DFT results

Task: estimate the rev-vdW-DF2 result for an ordered monolayer of C6H6O (R-OH → RO* + ½ H2, R = phenyl) on bare Ru(0001) (3.97 molecules per nm², 2 per cell) (remark: not checked against measurements; a ring has leant over, and binds through its carbons).
Answer: SAM formation energy per molecule vs the unfunctionalized surface and gas-phase precursor (negative if exothermic) -1.65 eV and energy change per unit area on reaction of the gas with the uncoated surface (negative if energy is released) -6.6 eV/nm²

Q: What does r2SCAN+rVV10 on rev-vdW-DF2 geometries give for an ordered monolayer of the carboxylic acid C8H8O2 (R-COOH → RCOO* + ½ H2, R = benzyl) on pristine (111) facet of Ag (packing density 3.47 molecules/nm², 1 per supercell) (remark: not checked against measurements)?
A: The SAM formation energy per molecule vs the unfunctionalized surface and gas-phase precursor (negative if exothermic) is -0.97 eV and the substrate work function before coating is 4.57 eV.

Task: estimate the BEEF-vdW on rev-vdW-DF2 geometries result for an ordered monolayer of the thiol C10H5F17S (R-SH → RS* + H*, R = 1H,1H,2H,2H-perfluorodecyl, H* on a surface anion) on clean GaN(10-10) surface (packing density 2.43 molecules/nm², 2 per supercell) (remark: not checked against measurements).
Answer: SAM formation energy per molecule vs the unfunctionalized surface and gas-phase precursor (negative if exothermic) -3.36 eV

Task: estimate the r2SCAN+rVV10 on rev-vdW-DF2 geometries result for an ordered monolayer of the phosphonic acid C10H6F17O3P (R-PO(OH)2 → RPO3H* + ½ H2, R = 1H,1H,2H,2H-perfluorodecyl) on pristine (0001) facet of Co (packing density 3.81 molecules/nm², 2 per supercell) (remark: not checked against measurements).
Answer: SAM formation energy per molecule vs the unfunctionalized surface and gas-phase precursor (negative if exothermic) -2.72 eV and substrate work function before coating 5.12 eV

Q: What does r2SCAN+rVV10 on rev-vdW-DF2 geometries give for an ordered monolayer of the silanetriol C18H40O3Si (O-H* + R-Si(OH)3 → O-Si(OH)2R* + H2O, R = octadecyl) on hydroxylated monoclinic ZrO2(-111), with 4.5 bridging OH per nm² (4.51 molecules per nm², 2 per cell) (remark: not checked against measurements; the silanes aren't cross-linked; includes a rearrangement of the surface)?
A: The SAM formation energy per molecule vs the unfunctionalized surface and gas-phase precursor (negative if exothermic) is -2.55 eV.

Task: estimate the BEEF-vdW on rev-vdW-DF2 geometries result for an ordered monolayer of the carboxylic acid C13H26O2 (R-COOH → RCOO* + ½ H2, R = dodecyl) on unpassivated θ-TaN(0001), Ta-terminated (packing density 5.38 molecules/nm², 2 per supercell) (remark: not checked against measurements; the uncoated surface has a lower, rebuilt form; a carboxylate has bent over, and binds through its carbon too).
Answer: SAM formation energy per molecule vs the unfunctionalized surface and gas-phase precursor (negative if exothermic) -2.84 eV

Task: estimate the r2SCAN+rVV10 on rev-vdW-DF2 geometries result for an ordered monolayer of the carboxylic acid C3H6O2 (R-COOH → RCOO* + ½ H2, R = ethyl) on pristine (111) facet of Rh (packing density 5.36 molecules/nm², 1 per supercell) (remark: not checked against measurements).
Answer: SAM formation energy per molecule vs the unfunctionalized surface and gas-phase precursor (negative if exothermic) -1.23 eV and substrate work function before coating 5.25 eV

Q: What does rev-vdW-DF2 give for an ordered monolayer of the alkyne C20H38 (R-C≡CH → RCC* + ½ H2, R = octadecyl) on pristine (111) facet of Al (packing density 3.63 molecules/nm², 1 per supercell) (remark: not checked against measurements; a thicker slab binds a little more weakly)?
A: The SAM formation energy per molecule vs the unfunctionalized surface and gas-phase precursor (negative if exothermic) is -2.00 eV and the energy change per unit area on reaction of the gas with the uncoated surface (negative if energy is released) is -7.3 eV/nm².

Task: estimate the r2SCAN+rVV10 on rev-vdW-DF2 geometries result for an ordered monolayer of the aminosilane C16H37NSi (O-H* + R-SiMe2(NMe2) → O-SiMe2R* + HNMe2, R = dodecyl) on 4H-SiC(0001), with one OH on each top Si atom (2.44 molecules per nm², 1 per cell) (remark: not checked against measurements; on the hexagonally stacked one of this polytype's two terraces).
Answer: SAM formation energy per molecule vs the unfunctionalized surface and gas-phase precursor (negative if exothermic) -0.98 eV

Task: estimate the optB88-vdW on rev-vdW-DF2 geometries result for an ordered monolayer of the phosphonic acid C6H7O3P (R-PO(OH)2 → RPO3H* + ½ H2, R = phenyl) on bare WC(0001), ending in W (3.9 molecules per nm², 2 per cell) (remark: not checked against measurements).
Answer: SAM formation energy per molecule vs the unfunctionalized surface and gas-phase precursor (negative if exothermic) -3.32 eV

Q: What does rev-vdW-DF2 give for an ordered monolayer of the phosphonic acid C6H2F5O3P (R-PO(OH)2 → RPO3H* + ½ H2, R = pentafluorophenyl) on bare W(110) (3.54 molecules per nm², 2 per cell) (remark: not checked against measurements)?
A: The SAM formation energy per molecule vs the unfunctionalized surface and gas-phase precursor (negative if exothermic) is -2.99 eV, the energy change per unit area on reaction of the gas with the uncoated surface (negative if energy is released) is -10.6 eV/nm² and the substrate work function before coating is 5.07 eV.

Task: estimate the r2SCAN+rVV10 on rev-vdW-DF2 geometries result for an ordered monolayer of the carboxylic acid C5H10O2 (R-COOH → RCOO* + ½ H2, R = butyl) on pristine (0001) facet of Ti (packing density 5.39 molecules/nm², 2 per supercell) (remark: not checked against measurements; r2SCAN+rVV10's magnetism here may be an artefact; a carboxylate has bent over, and binds through its carbon too; without spin, though the layer may be magnetic).
Answer: SAM formation energy per molecule vs the unfunctionalized surface and gas-phase precursor (negative if exothermic) -5.23 eV

Q: What does BEEF-vdW on rev-vdW-DF2 geometries give for an ordered monolayer of the phosphonic acid C11H25O3P (R-PO(OH)2 → RPO3H* + ½ H2, R = undecyl) on bare Pt(111) (5 molecules per nm², 1 per cell) (remark: not checked against measurements; includes a rearrangement of the surface)?
A: The SAM formation energy per molecule vs the unfunctionalized surface and gas-phase precursor (negative if exothermic) is -0.80 eV.

Task: estimate the BEEF-vdW on rev-vdW-DF2 geometries result for an ordered monolayer of the phosphonic acid C11H23O3P (R-PO(OH)2 → RPO3H* + H*, R = undec-10-enyl, H* on a surface anion) on bare monoclinic WO3(001) (1.84 molecules per nm², 1 per cell) (remark: not checked against measurements; protons moved, so the layer isn't quite the equation's product).
Answer: SAM formation energy per molecule vs the unfunctionalized surface and gas-phase precursor (negative if exothermic) -2.17 eV

Task: estimate the r2SCAN+rVV10 on rev-vdW-DF2 geometries result for an ordered monolayer of the carboxylic acid C13H26O2 (R-COOH → RCOO* + H*, R = dodecyl, H* on a surface anion) on bare tetragonal SrTiO3(001), TiO2-ended (packing density 3.3 molecules/nm², 1 per supercell) (remark: not checked against measurements).
Answer: SAM formation energy per molecule vs the unfunctionalized surface and gas-phase precursor (negative if exothermic) -3.35 eV

Q: What does optB88-vdW on rev-vdW-DF2 geometries give for an ordered monolayer of the carboxylic acid C19H38O2 (R-COOH → RCOO* + H*, R = octadecyl, H* on a surface anion) on pristine α-Al2O3(1-102) (packing density 2.74 molecules/nm², 2 per supercell) (remark: not checked against measurements)?
A: The SAM formation energy per molecule vs the unfunctionalized surface and gas-phase precursor (negative if exothermic) is -4.97 eV.

Q: What does r2SCAN+rVV10 on rev-vdW-DF2 geometries give for an ordered monolayer of the sulfonic acid C8H18O3S (R-SO3H → RSO3* + H*, R = octyl, H* on a surface anion) on bare wurtzite ZnO(10-10) (3.98 molecules per nm², 2 per cell) (remark: not checked against measurements)?
A: The SAM formation energy per molecule vs the unfunctionalized surface and gas-phase precursor (negative if exothermic) is -3.36 eV.

Task: estimate the rev-vdW-DF2 result for an ordered monolayer of the amine C18H39N (R-NH2 → RNH2*, R = octadecyl) on clean RuO2(110) surface (packing density 5.1 molecules/nm², 2 per supercell) (remark: not checked against measurements; r2SCAN+rVV10's magnetism here may be an artefact; without spin, though the layer may be magnetic).
Answer: SAM formation energy per molecule vs the unfunctionalized surface and gas-phase precursor (negative if exothermic) -2.76 eV and energy change per unit area on reaction of the gas with the uncoated surface (negative if energy is released) -14.1 eV/nm²

Q: What does r2SCAN+rVV10 on rev-vdW-DF2 geometries give for an ordered monolayer of the phosphonic acid C12H24F3O3P (R-PO(OH)2 → RPO3H* + ½ H2, R = 12,12,12-trifluorododecyl) on bare RuAl(110) (3.19 molecules per nm², 2 per cell) (remark: not checked against measurements; r2SCAN+rVV10's magnetism here may be an artefact)?
A: The SAM formation energy per molecule vs the unfunctionalized surface and gas-phase precursor (negative if exothermic) is -3.05 eV and the substrate work function before coating is 4.82 eV.

Task: estimate the r2SCAN+rVV10 on rev-vdW-DF2 geometries result for an ordered monolayer of the phosphonic acid C12H24F3O3P (R-PO(OH)2 → RPO3H* + H*, R = 12,12,12-trifluorododecyl, H* on a surface anion) on bare rutile SnO2(110) (4.66 molecules per nm², 2 per cell) (remark: not checked against measurements; sensitive to the slab's thickness; not every molecule is bonded to the surface).
Answer: SAM formation energy per molecule vs the unfunctionalized surface and gas-phase precursor (negative if exothermic) -3.83 eV

Q: What does BEEF-vdW on rev-vdW-DF2 geometries give for an ordered monolayer of C6H6O (R-OH → RO* + H*, R = phenyl, H* on a surface anion) on clean AlN(10-10) surface (packing density 3.24 molecules/nm², 1 per supercell) (remark: not checked against measurements)?
A: The SAM formation energy per molecule vs the unfunctionalized surface and gas-phase precursor (negative if exothermic) is -3.53 eV.

Task: estimate the r2SCAN+rVV10 on rev-vdW-DF2 geometries result for an ordered monolayer of the amine C8H19N (R-NH2 → RNH2*, R = octyl) on pristine (110) facet of Nb (packing density 3.72 molecules/nm², 2 per supercell) (remark: not checked against measurements).
Answer: SAM formation energy per molecule vs the unfunctionalized surface and gas-phase precursor (negative if exothermic) -1.64 eV and substrate work function before coating 4.67 eV

Task: estimate the BEEF-vdW on rev-vdW-DF2 geometries result for an ordered monolayer of the alcohol C18H38O (R-OH → RO* + ½ H2, R = octadecyl) on pristine (111) facet of Ir (packing density 4.49 molecules/nm², 2 per supercell) (remark: not checked against measurements; a thicker slab probably binds a little more strongly).
Answer: SAM formation energy per molecule vs the unfunctionalized surface and gas-phase precursor (negative if exothermic) -0.80 eV

Task: estimate the optB88-vdW on rev-vdW-DF2 geometries result for an ordered monolayer of the alkene C10H20 (Ge-H* + R-CH=CH2 → Ge-CH2CH2R*, R = octyl) on H-passivated Ge(111) surface with one H per top-layer Ge (packing density 4.81 molecules/nm², 2 per supercell) (remark: not checked against measurements).
Answer: SAM formation energy per molecule vs the unfunctionalized surface and gas-phase precursor (negative if exothermic) -2.26 eV

Task: estimate the rev-vdW-DF2 result for an ordered monolayer of the thiol C11H24OS (R-SH → RS* + ½ H2, R = 11-hydroxyundecyl) on bare NiAl(110) (3.46 molecules per nm², 2 per cell) (remark: not checked against measurements).
Answer: SAM formation energy per molecule vs the unfunctionalized surface and gas-phase precursor (negative if exothermic) -2.05 eV, energy change per unit area on reaction of the gas with the uncoated surface (negative if energy is released) -7.1 eV/nm² and substrate work function before coating 4.89 eV

Task: estimate the rev-vdW-DF2 result for an ordered monolayer of the phosphonic acid C8H19O3P (R-PO(OH)2 → RPO3H* + H*, R = octyl, H* on a surface anion) on bare rutile GeO2(110) (packing density 2.8 molecules/nm², 1 per supercell) (remark: not checked against measurements; sensitive to the slab's thickness).
Answer: SAM formation energy per molecule vs the unfunctionalized surface and gas-phase precursor (negative if exothermic) -3.53 eV and energy change per unit area on reaction of the gas with the uncoated surface (negative if energy is released) -9.9 eV/nm²

Q: What does optB88-vdW on rev-vdW-DF2 geometries give for an ordered monolayer of the carboxylic acid C13H23F3O2 (R-COOH → RCOO* + ½ H2, R = 12,12,12-trifluorododecyl) on bare Ta(110) (3.72 molecules per nm², 2 per cell) (remark: not checked against measurements; a carboxylate has bent over, and binds through its carbon too)?
A: The SAM formation energy per molecule vs the unfunctionalized surface and gas-phase precursor (negative if exothermic) is -4.92 eV.

Task: estimate the optB88-vdW on rev-vdW-DF2 geometries result for an ordered monolayer of the phosphonic acid C12H24F3O3P (R-PO(OH)2 → RPO3H* + ½ H2, R = 12,12,12-trifluorododecyl) on bare Au(111) (3.92 molecules per nm², 2 per cell) (remark: not checked against measurements; without the herringbone reconstruction).
Answer: SAM formation energy per molecule vs the unfunctionalized surface and gas-phase precursor (negative if exothermic) -1.91 eV

Q: What does optB88-vdW on rev-vdW-DF2 geometries give for an ordered monolayer of the carboxylic acid C12H25NO2 (R-COOH → RCOO* + ½ H2, R = 11-aminoundecyl) on bare Cu(100) (3.94 molecules per nm², 1 per cell) (remark: not checked against measurements)?
A: The SAM formation energy per molecule vs the unfunctionalized surface and gas-phase precursor (negative if exothermic) is -2.39 eV.

Task: estimate the rev-vdW-DF2 result for an ordered monolayer of the phosphonic acid C18H39O3P (R-PO(OH)2 → RPO3H* + ½ H2, R = octadecyl) on bare Pd(111) (3.81 molecules per nm², 1 per cell) (remark: not checked against measurements; r2SCAN+rVV10's magnetism here may be an artefact).
Answer: SAM formation energy per molecule vs the unfunctionalized surface and gas-phase precursor (negative if exothermic) -2.49 eV, energy change per unit area on reaction of the gas with the uncoated surface (negative if energy is released) -9.5 eV/nm² and substrate work function before coating 5.59 eV

Q: What does r2SCAN+rVV10 on rev-vdW-DF2 geometries give for an ordered monolayer of the phosphonic acid C7H9O3P (R-PO(OH)2 → RPO3H* + H*, R = benzyl, H* on a surface anion) on clean monoclinic HfO2(001) (packing density 2.53 molecules/nm², 2 per supercell) (remark: not checked against measurements; the surface may rebuild to a lower form; protons moved, so the layer isn't quite the equation's product; includes a rearrangement of the surface)?
A: The SAM formation energy per molecule vs the unfunctionalized surface and gas-phase precursor (negative if exothermic) is -4.72 eV.

Q: What does optB88-vdW on rev-vdW-DF2 geometries give for an ordered monolayer of the thiol C2H6S (R-SH → RS* + H*, R = ethyl, H* on a surface anion) on bare rutile TiO2(110) (packing density 5.23 molecules/nm², 2 per supercell) (remark: not checked against measurements; sensitive to the slab's thickness; not every molecule is bonded to the surface; protons moved, so the layer isn't quite the equation's product)?
A: The SAM formation energy per molecule vs the unfunctionalized surface and gas-phase precursor (negative if exothermic) is -0.89 eV.